Ba₆Au₃P in #14 / r2SCAN / ⟨V_Bader⟩(Ba): 36.4 Å3 / ⟨V_Bader⟩(Au): 51.7 Å3 / ⟨V_Bader⟩(P): 42.4 Å3
Sr₂MgZn₄Sn₃ in #115 / r2SCAN / calculated energy band gap: 0.00 eV
Rb₄Y₃PuO₈ in #166 / r2SCAN+U / magnetisation μ0M: 0.21 T
Cs8PaO6 in R-3 / r2SCAN+rVV10 / bandgap calculated with spin–orbit coupling (SOC): 0.00 eV
TiCo4Si2 in P42/mnm / r2SCAN / Im ε_inter at ħω = 3 eV: 13 / Im ε_inter at ħω = 5 eV: 7.7
Ca₂Cu₄AlGe₃ in #115 / r2SCAN / intraband plasma frequency: 5.59 eV / square root of the mean-square Fermi velocity: 7.60 ×10⁵ m/s / product of electrical resistivity ρ and carrier mean free path λ: 12.2 ×10⁻¹⁶ Ω m² / minimum plasma energy ħω_p: 5.26 eV / highest plasma frequency ωp in any direction: 5.75 eV / product of bulk resistivity and mean free path (ρ0λ) along the optimal axis: 11.1 ×10⁻¹⁶ Ω m²
Pd₆GaTe in #123 / r2SCAN / Re εr at 633 nm wavelength: -7.0 / imaginary part of the dielectric constant at a wavelength of 633 nm: 34
ZnNb4Te8 in F-43m / r2SCAN+rVV10 / magnetic moment: 0.00 μB/atom
KPu₂F₁₁ in #72 / r2SCAN+U / maximum spin moment within an atomic sphere: 2.65 μB / energy of the lowest competing magnetic order relative to the lowest altermagnetic order: -2.1 meV per magnetic atom
Sr₂Fe₂(PO₄)₃F₂ in #2 / r2SCAN+U / mean Bader charge on strontium atoms: 1.73 e / mean Bader charge on iron atoms: 2.07 e / mean Bader charge on phosphorus atoms: 3.89 e / mean Bader charge on oxygen atoms: -1.47 e / mean Bader charge on fluorine atoms: -0.83 e
Mg₄Pt₂Au₃ in #12 / r2SCAN / bare Drude plasma energy: 6.31 eV / minimum Drude plasma frequency over polarization directions: 6.05 eV / plasmonic quality factor −ε1/ε2 at 633 nm: 1.0 / percentage of solar radiation absorbed by an opaque slab: 28 % / visible transmittance T_vis at a film thickness of 10 nm: 32 % / hyperbolic spectral bandwidth Δ(ħω): 0.00 eV
Li₄BeN₂ in #166 / r2SCAN / bulk modulus divided by modulus of rigidity: 1.44 / speed of sound (longitudinal): 9.20 km s⁻¹ / S-wave velocity VS: 5.52 km s⁻¹ / average sound velocity: 6.11 km s⁻¹ / TD: 867 K / amorphous limit of the lattice thermal conductivity: 2.6 W/(m·K)